DFT results

the LaPd2Al3 (11-20) surface in P6/mmm was studied in r²SCAN, where its work function φ equals 3.9 eV.

the Pd3Se2 (11-23) surface in R32 was studied in r²SCAN, where its surface energy σ equals 0.7 J/m².

the tin sesquioxide (100) surface in P2_1/c was studied in r²SCAN, where its E_vac − E_VBM equals 5.6 eV.

Y4O4S3 in Amm2 was studied in r²SCAN, where its net magnetic moment μ equals 0.0 μB/atom.